Computed values

| formula | case | theory | remark | equivalent single-line IR intensity of the bleach (peak-height basis, per cell) [km/mol] |
|---|---|---|---|---|
| amorphous SiO2 with a surface OH density of 4.1 nm⁻² | loss peak (mostly the bend of OH bonded to Hf and Si) in the infrared difference spectrum (after less before, reacting groups only, field normal to the surface, 20 cm-1 line width) of the step O-H* + O-HfBr3* → (O)2HfBr2* + HBr (earlier: HfBr4 binds at O-H and loses Br as HBr), 1.5 nm² per periodic cell | r2SCAN+rVV10 | not checked against measurements; one small patch, and a learned potential made the glass; the product may have lower forms | 94 |
| amorphous InGaZnO4 with a surface OH density of 6.9 nm⁻² | loss peak (mostly the O-H stretch of hydrogen-bonded OH bonded to In and Zn) in the infrared difference spectrum (after less before, reacting groups only, field normal to the surface, 20 cm-1 line width) of the step O-H* + AlMe3 → O-AlMe2* + CH4, 1.2 nm² per periodic cell | r2SCAN+rVV10 | not checked against measurements; one small patch, and a learned potential made the glass; the product may have lower forms | 7.9 |